Calculated properties

Q: What does optPBE-vdW give for the (001) surface plane of Ti-Ta-W compound TiTa2W4 (No. 12) (7.1 Å film)?
A: The density of states within about 0.2 eV of the Fermi energy is 1.014 states/eV per atom.

Q: What does r2SCAN give for the cesium rubidium strontium antimonide CsRb3Sr4Sb4 (No. 107)?
A: The average electron effective mass is 0.25 m₀.

Task: estimate the LDA result for a neutral native Ag interstitial (Ag_i) in Au-Ag-In compound Au3Ag2In3 (No. 12) (24-atom cell).
Answer: density of states within about 0.4 eV of the Fermi energy 0.294 states/eV per atom

Task: estimate the HSE06 result for neutral interstitial O (O_i) in rubidium arsenide Rb2As3 (No. 69) (30-atom cell, Rb-rich) (remark: doubtful: it includes the strain energy of another functional's geometry).
Answer: ΔEf -1.81 eV

Task: estimate the rVV10 result for Sn2PtS5Se (No. 8).
Answer: compression modulus 40 GPa

Task: estimate the r2SCAN result for a neutral In-on-Rh antisite defect (In_Rh) in Sr-Rh-Zn-In compound SrRhZnIn (No. 160) (32-atom cell).
Answer: mean radial shift ⟨Δr⟩ of the defect's first neighbours (negative if inward) 0.089 Å and maximum displacement of a host atom from its unrelaxed position 0.128 Å

Q: What does HSE06 give for the (110) surface plane of Ti-Ta-Mo compound TiTaMo3 (No. 42) (10.4 Å film)?
A: The WF is 3.86 eV.

Q: What does r2SCAN give for BaIrPtS5O (No. 1) (remark: doubtful: the cell and its end members may not have kept one structure)?
A: The mixing enthalpy with respect to P312 BaIrPtO6 and P312 BaIrPtS6 is -37.92 meV per atom.

Q: What does r2SCAN give for the iron cobalt palladium phosphide FeCoPd2P2 (No. 115)?
A: The c33 is 371.6 GPa, the c44 is 38.95 GPa, the polycrystalline Poisson's ratio ν (Hill average) is 0.347, the longitudinal acoustic velocity (polycrystalline average) is 5.689 km/s, the transverse acoustic velocity vT in polycrystalline form is 2.752 km/s and the Debye temperature from elastic wave velocities is 396.7 K.

Task: estimate the PBEsol+DMFT result for the (100) surface plane of W-Mn-Ni compound WMnNi2 (No. 139) (5.3 Å film).
Answer: calculated bandgap 0.00 eV

Q: What does PBEsol give for a slab model of the (001) surface of Ti-Ni-Al compound TiNiAl2 (about 12 Å thick (on the ordered crystal's own axes))?
A: The cell parameter a is 3.951 Å, the cell length b is 9.227 Å, the mean nearest-neighbour (NN) spacing is 2.412 Å and the z_max − z_min of the atomic positions is 11.82 Å.

Q: What does r2SCAN give for N incorporated on the O sublattice (N_O) (next to 2 Ge and 1 Ti) in HfTiGe2O8 (No. 47) (1 in 32)?
A: The total magnetization of the cell is 1 μB and the largest on-site spin moment is 0.747 μB.

Q: What does HSE06 give for Zr incorporated on the Nb sublattice (Zr_Nb) in vanadium tantalum niobium carbide V3TaNb2C6 (No. 2) (1 in 4)?
A: The density of states within about 0.4 eV of the Fermi energy is 0.334 states/eV per atom.

Q: What does HSE06 give for SnSi7GeC (No. 8)?
A: The volume is 19.2 Å³ per atom.

Q: What does PBEsol give for the (100) surface plane of Au-Sn compound Au3Sn4 (No. 12) (7.5 Å film)?
A: The density of states within about 0.2 eV of the Fermi energy is 0.513 states/eV per atom.

Task: estimate the PBEsol result for a neutral Pt-on-Al antisite defect (Pt_Al) (next to 6 Al, 4 Cu and 2 Pt) in Pt-Cu-Al compound Pt3Cu2Al3 (No. 99) (32-atom cell, from the pure elements).
Answer: ΔEf -0.97 eV

Task: estimate the PBEsol result for Zr4CN (I41md).
Answer: heat of formation -1.02 eV per atom

Task: estimate the r2SCAN+SOC result for Cd incorporated on the In sublattice (Cd_In) in La-Pd-In compound LaPd3In2 (No. 194) (25% Cd).
Answer: density of states within about 0.4 eV of the Fermi energy 0.492 states/eV per atom

Task: estimate the r2SCAN result for the (100) surface plane of strontium arsenide Sr2As (No. 139) (4.8 Å film).
Answer: WF 2.15 eV

Task: estimate the PET-OMat-S (machine-learned potential) result for the Hf-Pd-Au compound HfPdAu2 (No. 59).
Answer: lowest ω_opt(Γ) (< 0 if imaginary) 55.04 cm⁻¹

Task: estimate the HSE06 result for Rh incorporated on the Ir sublattice (Rh_Ir) in lanthanum iridium oxide La3IrO7 (No. 63) (1 in 4).
Answer: total magnetization of the cell 8 μB and largest on-site spin moment 1.212 μB

Q: What does HSE06 give for Rh incorporated on the Zn sublattice (Rh_Zn) in ilmenite-type zinc tin trioxide (No. 148) (1 in 8) (remark: doubtful: a missing or small moment may come from starting with too little spin, or none)?
A: The substitutional energy is 3.36 eV.

Task: estimate the OFR2 result for a neutral Au-on-Ta antisite (site 1 of 2) in Ta4AuC2P (P-6m2) (32-atom cell, from the pure elements) (remark: doubtful: it includes the strain energy of another functional's geometry).
Answer: ΔEf 5.25 eV

Task: estimate the LDA result for a neutral Hf vacancy in Hf2Zr2NbS10 (P-3m1) (45-atom cell) (remark: doubtful: the cells may differ in a second way, such as a distortion that only some of them made, so their differences needn't come from the stated change).
Answer: density of states within about 0.4 eV of the Fermi energy 0.166 states/eV per atom